First-principles data

| Formula | Case | Method | Remark | Result |
|---|---|---|---|---|
| non-crystalline In–Ga–Zn oxide with [In]:[Ga]:[Zn] = 3:1:1 | In atom (bonded to 6 O; 2.58 Å from the defect) at interstitial H (charge -1; as a hydroxyl; nearest metals Ga at 2.5 Å, In at 2.6 Å, In at 2.6 Å, Ga at 2.6 Å and In at 3.1 Å) | r2SCAN | such values missed their lab check, which had only other elements; a learned potential made the glass; metals trap two of the electrons, and in HSE06 such forms are almost never as stable as charge +1 | quadrupole coupling C_Q of ¹¹⁵In -211 MHz; field-gradient asymmetry η 0.24 |
| amorphous ternary oxide containing indium and gallium in a mole ratio of 2 to 1 | In atom (bonded to 4 O; to 5 O without the defect; 3.47 Å from the defect) at interstitial H (charge -1; as H on metal; nearest metals In at 1.8 Å, In at 2.0 Å, Ga at 2.7 Å, In at 3.5 Å and In at 3.6 Å) | HSE06 on r2SCAN geometries | such values missed their lab check, which had only other elements; a learned potential made the glass; usually not the lowest form at this charge; includes a lasting rearrangement of the glass | quadrupole coupling C_Q of ¹¹⁵In -315 MHz |
| amorphous InGaZnO4 (a-InGaZnO4) | In atom (with a share of the trapped electrons; neighbours O at 2.15, 2.19, 2.22 and 2.33 Å; nearest metal Ga at 2.68 Å; 4.92 Å from the defect) at an O vacancy holding one H (charge -1; as H on metal; the missing O was bonded to 1 In, 2 Ga and 1 Zn; nearest metals Zn at 1.9 Å, Ga at 1.9 Å, In at 2.5 Å, Ga at 2.9 Å and Ga at 3.1 Å) | LAK on r2SCAN geometries | such values missed their lab check, which had only other elements; a learned potential made the glass; it may ionize in a larger cell; metals trap two of the electrons, and in HSE06 such forms are almost never as stable as charge +1; includes a lasting rearrangement of the glass | quadrupole coupling C_Q of ¹¹⁵In 172 MHz; field-gradient asymmetry η 0.64 |
| amorphous ternary oxide containing indium and zinc in a mole ratio of 2 to 1 | In atom (bonded to 6 O; 2.54 Å from the defect) at interstitial H (charge -1; as a hydroxyl; nearest metals Zn at 2.4 Å, In at 2.5 Å, Zn at 2.8 Å, Zn at 2.8 Å and Zn at 2.9 Å) | LAK on r2SCAN geometries | such values missed their lab check, which had only other elements; a learned potential made the glass; it may ionize in a larger cell; metals trap two of the electrons, and in HSE06 such forms are almost never as stable as charge +1; includes a lasting rearrangement of the glass | quadrupole coupling C_Q of ¹¹⁵In 124 MHz |
| amorphous ternary oxide containing indium and zinc in a mole ratio of 5 to 1 | In atom (bonded to 6 O; 4.00 Å from the defect) at interstitial H (charge -1; as H on metal; nearest metals In at 1.8 Å, In at 2.2 Å, In at 2.8 Å, In at 3.0 Å and In at 3.3 Å) | HSE06 on r2SCAN geometries | such values missed their lab check, which had only other elements; a learned potential made the glass; the structure isn't a minimum in HSE06; usually not the lowest form at this charge | quadrupole coupling C_Q of ¹¹⁵In -278 MHz |
| amorphous In-Zn oxide (In:Zn = 1:2) | In atom (bonded to 5 O; 2.95 Å from the defect) at an O vacancy (charge +2; the missing O was bonded to 2 In and 2 Zn; nearest metals Zn at 2.3 Å, Zn at 2.3 Å, In at 2.7 Å, In at 3.0 Å and Zn at 3.0 Å) | LAK on r2SCAN geometries | such values missed their lab check, which had only other elements; a learned potential made the glass | quadrupole coupling C_Q of ¹¹⁵In -143 MHz |
| amorphous In-Ga-Zn oxide (In:Ga:Zn = 3:2:1) | In atom (bonded to 5 O at 2.06 to 2.23 Å), defect-free, quenched sample 7 | r2SCAN | such values missed their lab check, which had only other elements; a learned potential made the glass | quadrupole coupling C_Q of ¹¹⁵In -114 MHz; field-gradient asymmetry η 0.83 |
| amorphous In2O3 (a-In2O3) | In atom (bonded to 6 O at 2.10 to 2.49 Å), non-defective cell, melt-quench realization 5 | HSE06 on r2SCAN geometries | such values missed their lab check, which had only other elements; a learned potential made the glass | quadrupole coupling C_Q of ¹¹⁵In -190 MHz |
| amorphous ternary oxide containing indium and gallium in a mole ratio of 3 to 1 | In atom (bonded to 6 O; 3.40 Å from the defect) at an O vacancy holding one H (charge +1; as H on metal; the missing O was bonded to 4 In; nearest metals In at 2.0 Å, In at 2.2 Å, In at 2.4 Å, In at 2.6 Å and In at 3.3 Å) | r2SCAN | such values missed their lab check, which had only other elements; a learned potential made the glass; the sign means little, as η is near 1 | quadrupole coupling C_Q of ¹¹⁵In -147 MHz; field-gradient asymmetry η 0.93 |
| non-crystalline In–Ga–Zn oxide with [In]:[Ga]:[Zn] = 4:1:1 | In atom (bonded to 6 O at 2.06 to 2.39 Å), non-defective cell, melt-quench realization 7 | HSE06 on r2SCAN geometries | such values missed their lab check, which had only other elements; a learned potential made the glass; the sign means little, as η is near 1 | quadrupole coupling C_Q of ¹¹⁵In 146 MHz |
| amorphous ternary oxide containing indium and gallium in a mole ratio of 1 to 1 | In atom (neighbours O at 2.02, 2.08, 2.23 and 2.24 Å; H at 1.79 Å; nearest metal Ga at 2.89 Å; 1.79 Å from the defect) at an O vacancy holding two H (charge +2; as one H on metal and a hydroxyl; the missing O was bonded to 3 In and 1 Ga; nearest metals In at 2.0 Å, In at 2.2 Å, Ga at 2.4 Å, In at 2.8 Å and In at 3.8 Å) | r2SCAN | such values missed their lab check, which had only other elements; a learned potential made the glass | quadrupole coupling C_Q of ¹¹⁵In 227 MHz; field-gradient asymmetry η 0.57 |